Simulation summary

[the study of adsorption in HSE06 (starting from r²SCAN's structures)] zinc blende magnesium telluride (110) surface: energy of oxygen adsorption with the Heyd–Scuseria–Ernzerhof (HSE06) functional = 1.09 eV, energy of sulfur adsorption with the Heyd–Scuseria–Ernzerhof (HSE06) functional = 0.38 eV, difference in adsorption energies (O minus S) at the HSE06 level = 0.71 eV
[r²SCAN] cobalt thorium telluride CoTh3Te2 (C2/m): shear modulus of elasticity = 32 GPa, modulus of elasticity in tension = 82 GPa
[r²SCAN] scheelite-type PbWO4 (I41/a): shear modulus of elasticity = 26 GPa, modulus of elasticity in tension = 71 GPa
[r²SCAN] Tl2NpF6 (Cmcm): density = 8.05 g cm⁻³, energy above the convex hull of competing phases = -2 meV atom⁻¹, crystal binding energy relative to isolated atoms = 4.64 eV/atom
[revTPSS] zirconium aluminum carbide Zr4AlC3 (P63/mmc), F interstitial defect (F_i): change in total magnetization of the cell upon insertion of one F atom = 0.00 Bohr magnetons
[r²SCAN] Ta4Nb4Ru (I4/mmm), (332) surface: E_surf = 2.82 J m⁻²
[r²SCAN] Fe5Ga3 intermetallic (Fmm2), (010) facet: E_surf = 1.44 J m⁻²
[r²SCAN] sodalite-type WAl6Sr4O16 (I-43m): density = 3.65 g cm⁻³, energy above the convex hull of competing phases = 22 meV atom⁻¹, crystal binding energy relative to isolated atoms = 6.25 eV/atom
[r²SCAN] yttrium niobium nitride YNbN2 (P63/mmc): elongation of the equilibrium morphology = 1.24, flatness of the crystal's equilibrium form = 1, average surface energy of the equilibrium crystal shape = 2.01 J m⁻², ΔEf (5 nm particle) = -1.452 eV/atom, Wulff shape sphericity Ψ = 0.94
[r²SCAN+U] LiLa2MoO6 (P21/c): bulk modulus K = 102 GPa
[r²SCAN+rVV10] P4S5 (P21/m): bulk modulus K = 14 GPa
[r²SCAN] ErNiIr intermetallic (Imma): bulk modulus K = 180 GPa
[r²SCAN+rVV10, against HSE06's band edges] TeSe (P1), interstitial S: donor CTL below the CB minimum = 0.94 eV, acceptor CTL w.r.t. VBM = 0.87 eV, trap depth of the deepest defect level, relative to the nearest band edge = 0.15 eV
[r²SCAN+rVV10] barium hypomanganate (R-3m): density = 5.43 g cm⁻³, energy above the convex hull of competing phases = -45 meV atom⁻¹, crystal binding energy relative to isolated atoms = 5.42 eV/atom; vs experimental value: density = 5.25 g/cm³
[r²SCAN] MgZn (Pmma), (001) surface: E_surf = 0.79 J m⁻²
[r²SCAN+U] FePrGe2O7 (P21/c) (remark: 4f moments left out): magnetic moment per atom = 0.00 μB/atom
[r²SCAN+D4] lanthanum aluminum carbide La3AlC3 (Pnma), (100) facet: work function Φ = 2.51 eV
[r²SCAN] neodymium platinum silicide NdPt2Si2 (P4/nmm): volume = 17.8 Å³/atom
[r²SCAN] PbAu3O6 (R-3): bulk modulus K = 71 GPa
[r²SCAN+U] zinc cobalt oxide Zn2Co3O8 (P63mc), neutral O vacancy (VO), O-rich: defect formation energy = 1.75 eV
[r²SCAN] LiGdCu2Sb2 (P-3m1): bulk modulus K = 72 GPa
[HSE06] Bi3Ta12MoO36 (P1): calculated VBM–CBM gap = 3.05 eV
[HSE06] BiPrCaBaO6 (P-1) (remark: 4f levels left out): calculated direct band gap = 3.72 eV, calculated band gap with SOC = 3.45 eV
[r²SCAN] scandium zirconium nitride ScZrN (P-6m2), Mg interstitial defect (Mg_i): interstitial magnesium binding energy = -2.19 eV, single-Mg insertion potential = -1.10 V, relaxation volume of one Mg interstitial = 16.3 Å^3, change in total magnetization of the cell upon insertion of one Mg atom = 1.48 Bohr magnetons